DFT (LDA) predicts that Ga3NAs2 [I-4m2, tetragonal] has a volume per atom of 17.8 Å3/atom. PET-MAD-S 1.6 (machine-learned potential) predicts that GeMoS4 [Imma, orthorhombic] has a volume per atom of 20.0 Å3/atom. DFT-PBE gives Mo2GeSi3 [Amm2] (remark: doubtful) a density of electronic states g(E) within roughly 0.2 eV on either side of the Fermi level of 0.104 states/eV per atom. DFT-r2SCAN predicts that HfMoN2 [P-3m1, trigonal] ((11-20)-plane biaxial strain: -0.8%) has an out-of-plane strain normal to (11-20) of 0.607 %. HSE06@PBE predicts that Mg2ZnCl6 [C2/m] (+2% biaxial strain in the (001) plane) has a calculated energy gap of 5.90 eV. rev-vdW-DF2 gives Pt4SSeTe6 [Pm] a density of electronic states g(E) within roughly 0.4 eV on either side of the Fermi level of 0.392 states/eV per atom. DFT-PBEsol gives ordered AlP0.5As0.5 [F-43m, cubic] (at the lattice parameters of Ga2PAs) a calculated energy gap of 1.26 eV. PBE+U gives LaV3O9 [P21/m, monoclinic] an E_form of -2.70 eV atom⁻¹. PBE+D3(BJ) gives NaGe2 [P-3m1, trigonal] a volume per atom of 23.0 Å3/atom. rev-vdW-DF2 predicts that W3MoSe4Te4 [Pm, monoclinic] (+1.2% axial strain in the [100] direction) has a CBM effective mass of 0.50 m_0. DFT-PBEsol gives manganese metastannate [R3c, rhombohedral] ((0001)-plane biaxial strain: -1%) a calculated energy gap of 0.00 eV. DFT-PBE gives Ga2NAs [R3m, rhombohedral] (+0.75% shear deformation between [11-20] and [0001]) a calculated energy gap of 0.00 eV. DFT-PBE gives KTlCl2 [P-3m1] a bulk elastic modulus of 18 GPa. DFT-PBE gives RuNiAl2 [P4/mmm, tetragonal] (-0.5% axial strain in the [100] direction) a density of electronic states g(E) within roughly 0.2 eV on either side of the Fermi level of 0.344 states/eV per atom and an average electron speed at the Fermi level of 5.340 10⁵ m/s. DFT-PBEsol predicts that Sr2HfTiO6 [Amm2, orthorhombic] ((001)-plane biaxial strain: +2%) has a total energy per atom referenced to zero strain of 9.752 meV/atom and an average in-plane stress (tensile positive) of 6.099 GPa. DFT-PBE gives MoZr2VN4 [P4mm, tetragonal] a volume per atom of 11.0 Å3/atom. mBJ predicts that antimony trisulfide [R-3m, rhombohedral] (under biaxial strain of +1% in the (0001) plane, other dimensions fixed) has a calculated minimum direct energy gap of 0.702 eV. Experiment gives unstrained Sb2S3 (Pnma) a smallest direct gap of 1.72 eV (single crystal, optical absorption). DFT-r2SCAN predicts that Be [P42/mnm] has a density of electronic states g(E) within roughly 0.2 eV on either side of the Fermi level of 0.085 states/eV per atom and an energy relative to the body-centred cubic (bcc) structure of -46.74 meV/atom. rev-vdW-DF2 gives B2NSb [P-6m2, hexagonal] a volume per atom of 15.6 Å3/atom. DFT-PBE gives Sn5Si9 [R3m, rhombohedral] (at the lattice parameters of Ge5Si9) an average nearest-neighbor distance ⟨dNN⟩ of 2.356 Å and a ⟨d⟩ from the Sn site to its 4 NNs of 2.508 Å. PBE+D3(BJ) gives tantalum diselenide [P63/mmc, hexagonal] a cell length a of 3.423 Å, a cell length c of 12.69 Å, a D_calc of 8.736 g cm⁻³, an average nearest-neighbor distance ⟨dNN⟩ of 2.595 Å, a minimum distance from Se to its nearest neighbors of 2.595 Å and a maximum distance from Se to its first-shell neighbors of 2.595 Å. As measured, TaSe2 (P63/mmc) has a = 3.434, c = 12.692 Å (2H) and a density of 8.66 g/cm³ (2H). DFT (LDA) predicts that CaFCl [P4/nmm, tetragonal] has a calculated energy gap of 5.33 eV. HSE06@PBE predicts that a free-standing 2D crystal of tungsten disulfide has an electron affinity (EA) of 3.55 eV. DFT-PBEsol gives ordered Hf0.125Ti0.875Si [Pm, monoclinic] ((001)-plane biaxial strain: -4.5%) a volume per atom of 14.2 Å3/atom.